Q: What does r2SCAN+U give for I6 In1 Tl2 U1 (No. 146)?
A: The n(U 6d) per atom summed over filled states is 1.8, the n(U 5f) per atom summed over filled states is 3.2, the occupied U 5f band centre relative to the VBM is -0.21 eV, the n(I 5p) per atom summed over filled states is 5.3 and the occupied I 5p band centre relative to the VBM is -2.48 eV.

Q: What does r2SCAN+U give for Ba1 Co2 O8 V2 (No. 148)?
A: The n(Ba 5p) per atom summed over filled states is 5.9, the occupied Ba 5p band centre relative to the VBM is -11.25 eV, the n(Co 3d) per atom summed over filled states is 7.1, the occupied Co 3d band centre relative to the VBM is -2.62 eV, the n(V 3d) per atom summed over filled states is 2.9 and the occupied V 3d band centre relative to the VBM is -3.88 eV.

Task: estimate the r²SCAN result for B1 Ir1 Ni2 (No. 63).
Answer: n(Ni 3d) per atom summed over filled states 8.8, centroid of the occupied Ni 3d PDOS (EF = 0) -2.19 eV, n(Ir 5d) per atom summed over filled states 8.0, centroid of the occupied Ir 5d PDOS (EF = 0) -3.61 eV, n(B 2p) per atom summed over filled states 2.7 and centroid of the occupied B 2p PDOS (EF = 0) -5.32 eV

Q: What does r²SCAN give for Ba2 In3 Pt4 Zn1 (No. 115)?
A: The n(In 5s) per atom summed over filled states is 1.4, the centroid of the occupied In 5s PDOS (EF = 0) is -5.78 eV, the n(In 5p) per atom summed over filled states is 2.2 and the centroid of the occupied In 5p PDOS (EF = 0) is -3.04 eV.

Task: estimate the r²SCAN result for C4 Ir1 Sc3 (No. 71).
Answer: n(Sc 3d) per atom summed over filled states 1.8, centroid of the occupied Sc 3d PDOS (EF = 0) -3.31 eV, n(Ir 5d) per atom summed over filled states 7.7, centroid of the occupied Ir 5d PDOS (EF = 0) -3.78 eV, n(C 2p) per atom summed over filled states 3.3 and centroid of the occupied C 2p PDOS (EF = 0) -4.78 eV

Q: What does r²SCAN give for F5 Na2 Zn1 (No. 71)?
A: The n(Zn 3d) per atom summed over filled states is 9.7, the centroid of the occupied Zn 3d PDOS (EF = 0) is -4.70 eV, the n(F 2p) per atom summed over filled states is 5.7 and the centroid of the occupied F 2p PDOS (EF = 0) is -2.02 eV.

Task: estimate the r2SCAN+U+rVV10 result for NaMnBr5 (P-1).
Answer: n(Mn 3d) per atom summed over filled states 5.2, occupied Mn 3d band centre relative to the VBM -4.06 eV, n(Br 4p) per atom summed over filled states 5.4 and occupied Br 4p band centre relative to the VBM -1.89 eV

Q: What does r²SCAN give for Cs3K2TlF6 (C2/m)?
A: The n(Tl 6p) per atom summed over filled states is 0.5, the occupied Tl 6p band centre relative to the VBM is -2.56 eV, the n(F 2p) per atom summed over filled states is 5.8 and the occupied F 2p band centre relative to the VBM is -1.72 eV.

Task: estimate the r²SCAN result for Fe4 Pt5 Rh4 (No. 87).
Answer: n(Fe 3d) per atom summed over filled states 6.4, centroid of the occupied Fe 3d PDOS (EF = 0) -3.71 eV, n(Rh 4d) per atom summed over filled states 8.3, centroid of the occupied Rh 4d PDOS (EF = 0) -2.62 eV, n(Pt 5d) per atom summed over filled states 9.0 and centroid of the occupied Pt 5d PDOS (EF = 0) -3.74 eV

Task: estimate the r²SCAN result for Cu1 Pd1 Sb4 (No. 14).
Answer: n(Pd 4d) per atom summed over filled states 9.2, centroid of the occupied Pd 4d PDOS (EF = 0) -3.85 eV, n(Cu 3d) per atom summed over filled states 9.7, centroid of the occupied Cu 3d PDOS (EF = 0) -3.73 eV, n(Sb 5s) per atom summed over filled states 1.8 and centroid of the occupied Sb 5s PDOS (EF = 0) -9.24 eV

Q: What does r²SCAN give for Al8 Co2 Sm1 (No. 55)?
A: The n(Sm 5d) per atom summed over filled states is 2.5, the centroid of the occupied Sm 5d PDOS (EF = 0) is -2.93 eV, the n(Co 3d) per atom summed over filled states is 8.1, the centroid of the occupied Co 3d PDOS (EF = 0) is -2.19 eV, the n(Al 3p) per atom summed over filled states is 2.2 and the centroid of the occupied Al 3p PDOS (EF = 0) is -4.06 eV.

Q: What does r2SCAN+rVV10 give for As2 La3 Te1 (No. 71)?
A: The n(La 5d) per atom summed over filled states is 2.0, the n(La 4f) per atom summed over filled states is 0.2, the centroid of the occupied La 4f PDOS (EF = 0) is -2.20 eV, the n(As 4s) per atom summed over filled states is 1.5, the centroid of the occupied As 4s PDOS (EF = 0) is -10.44 eV and the n(As 4p) per atom summed over filled states is 3.8.

Q: What does r2SCAN+rVV10 give for C₁₂H₁₉Cl₃O₂ (No. 4)?
A: The n(Cl 3p) per atom summed over filled states is 5.0 and the occupied Cl 3p band centre relative to the VBM is -2.18 eV.

Task: estimate the r2SCAN+rVV10 result for Cl7 Ga1 Pb3 (No. 12).
Answer: n(Cl 3p) per atom summed over filled states 5.5 and occupied Cl 3p band centre relative to the VBM -1.84 eV

Task: estimate the r²SCAN result for Cu2 La3 Pd3 (No. 63).
Answer: n(La 5d) per atom summed over filled states 2.1, centroid of the occupied La 5d PDOS (EF = 0) -2.32 eV, n(La 4f) per atom summed over filled states 0.2, centroid of the occupied La 4f PDOS (EF = 0) -2.23 eV, n(Pd 4d) per atom summed over filled states 9.3 and centroid of the occupied Pd 4d PDOS (EF = 0) -3.21 eV

Q: What does r²SCAN give for La2 Mg1 S4 (No. 122)?
A: The n(La 5d) per atom summed over filled states is 1.8, the n(La 4f) per atom summed over filled states is 0.2, the occupied La 4f band centre relative to the VBM is -1.36 eV, the n(S 3p) per atom summed over filled states is 4.9 and the occupied S 3p band centre relative to the VBM is -1.85 eV.